Crystal	Symmetry	experiment	Method	Result
IrTi$_2$CaO$_8$	No. 65	-	r2SCAN	a-axis electron effective mass 0.94 m_0; electron effective mass along b 9.4 m_0; electron effective mass along [001] 15 m_0
C$_{18}$H$_{10}$Cd$_2$N$_4$O$_{12}$	No. 12	-	r2SCAN+rVV10	a-axis electron effective mass 4.6 m_0; electron effective mass along b 21 m_0
PmCl2F	R3m	-	r2SCAN+rVV10	in-plane (ab) electron effective mass 0.98 m_0; electron effective mass along [001] 2.0 m_0
RbCuRhCl6	C2	-	r2SCAN+rVV10	electron effective mass m$_e$* at 9° to [101] 13 m_0; electron effective mass along b 15 m_0
VCuO$_4$	No. 74	-	r2SCAN+rVV10	electron effective mass along b 1.2 m_0; a-axis electron effective mass 7.4 m_0; electron effective mass along [001] 48 m_0
La$_2$LiNaS$_4$	No. 74	-	r2SCAN	electron effective mass along b 0.63 m_0; a-axis electron effective mass 0.64 m_0; electron effective mass along [001] 0.66 m_0
TiMnLaCaO$_6$	No. 7	-	r2SCAN+U	m$_e$* (⊥ ab) 0.45 m_0; electron effective mass along b 1.1 m_0; a-axis electron effective mass 1.1 m_0
LiAgZnF4	Imma	-	r2SCAN	electron effective mass along b 0.55 m_0; electron effective mass along [001] 0.56 m_0; a-axis electron effective mass 0.67 m_0
BaCeCuSe2S	Cmcm	-	r2SCAN+rVV10	a-axis electron effective mass 0.42 m_0; electron effective mass along b 0.67 m_0; electron effective mass along [001] 0.97 m_0
La$_2$CaS$_2$F$_4$	No. 139	-	r2SCAN	in-plane (ab) electron effective mass 0.42 m_0; electron effective mass along [001] 2.7 m_0
C$_8$H$_{11}$NO$_3$S$_2$	No. 2	-	r2SCAN+rVV10	electron m* at 4° relative to the a axis 1.7 m_0; m$_e$* at 17° from b 16 m_0; m$_e$* at 6° from the ab-plane normal 43 m_0
WCrSr$_2$O$_6$	No. 14	-	r2SCAN+U	electron effective mass along b 0.46 m_0; electron m* at 2° relative to the a axis 0.51 m_0; m$_e$* at 2° from the ab-plane normal 6.8 m_0
MgY$_2$Se$_4$	No. 62	-	r2SCAN+rVV10	electron effective mass along b 0.31 m_0; a-axis electron effective mass 1.1 m_0; electron effective mass along [001] 2.5 m_0
Mn$_2$NiTl$_3$Cl$_9$	No. 164	-	r2SCAN+U	in-plane (ab) electron effective mass 1.4 m_0
CrSrCs$_2$I$_6$	No. 12	-	r2SCAN+U+rVV10	electron effective mass along b 1.1 m_0; electron m* at 18° relative to the a axis 16 m_0
TlLiNaBr$_3$	No. 11	-	r2SCAN+rVV10	electron effective mass along b 0.44 m_0; electron effective mass m$_e$* at 2° to [101] 0.50 m_0; electron effective mass m$_e$* at 7° to [10$\bar{1}$] 2.1 m_0
In$_2$SiF$_6$	No. 164	-	r2SCAN	in-plane (ab) electron effective mass 0.71 m_0; electron effective mass along [001] 0.91 m_0
BaDy2Te4	Pnma	-	r2SCAN+rVV10	electron effective mass along b 0.23 m_0; electron effective mass along [001] 0.60 m_0; a-axis electron effective mass 1.0 m_0
ordered Mg$_{0.75}$Hg$_{0.25}$O	No. 65	-	r2SCAN	a-axis electron effective mass 0.25 m_0; electron effective mass along b 0.27 m_0; electron effective mass along [001] 0.30 m_0
ordered Cs$_{0.75}$K$_{0.25}$S	No. 71	-	r2SCAN+rVV10	electron effective mass along b 0.29 m_0; a-axis electron effective mass 1.2 m_0
C$_{10}$H$_{14}$Cl$_2$N$_2$O$_2$Pd	No. 2	-	r2SCAN+rVV10	electron effective mass m$_e$* at 5° to [111] 4.7 m_0; electron effective mass m$_e$* at 10° to [11$\bar{1}$] 6.9 m_0
C$_3$H$_{13}$CaO$_{11}$P	No. 4	-	r2SCAN+rVV10	electron effective mass along b 1.4 m_0; electron eff. mass (22° off the (100) normal) 2.1 m_0; effective electron mass m*$_e$ (∥ [10$\bar{1}$]) 3.8 m_0
Cs$_2$PdC$_2$O$_6$	No. 12	-	r2SCAN	electron effective mass along b 0.34 m_0
stishovite (silica)	No. 136	SiO2 (amorphous): electron mass = 0.5 m_e (film, tunnelling effective mass, thermally grown thin oxide, Fowler-Nordheim tunnelling)	r2SCAN	in-plane (ab) electron effective mass 0.50 m_0; electron effective mass along [001] 0.39 m_0
LiSrGdSe3	C2/m	-	r2SCAN+rVV10	electron effective mass along b 0.28 m_0; electron effective mass along [001] 0.40 m_0; effective electron mass along a* 1.1 m_0
C8H12O4	P-1	-	r2SCAN+rVV10	electron effective mass m$_e$* at 13° to [01$\bar{1}$] 3.2 m_0; electron effective mass m$_e$* at 15° to [011] 5.9 m_0; electron eff. mass (12° off the (100) normal) 20 m_0
C8H17NSSi	P-1	-	r2SCAN+rVV10	electron m* at 12° relative to the a axis 1.4 m_0; effective electron mass at 14° to the b* axis 6.2 m_0
Mn$_2$Si$_4$O$_{11}$	No. 2	-	r2SCAN+U	m$_e$* (8° from [001]) 5.6 m_0; effective electron mass at 14° to the b* axis 18 m_0; electron m* at 18° relative to the a axis 28 m_0
In$_2$CuLiSe$_4$	No. 82	-	r2SCAN+rVV10	in-plane (ab) electron effective mass 0.13 m_0; electron effective mass along [001] 0.15 m_0
CsNaReH9	Pnma	-	r2SCAN	electron effective mass along b 1.9 m_0; electron effective mass along [001] 1.9 m_0; a-axis electron effective mass 7.0 m_0
ZnLi$_2$N$_2$H$_2$	No. 60	-	r2SCAN	electron effective mass along [001] 0.30 m_0; a-axis electron effective mass 0.33 m_0; electron effective mass along b 0.41 m_0
Sr5SnS6	C2/m	-	r2SCAN+rVV10	effective electron mass m*$_e$ (∥ [101]) 0.44 m_0; electron effective mass along b 0.44 m_0; effective electron mass m*$_e$ (∥ [10$\bar{1}$]) 0.45 m_0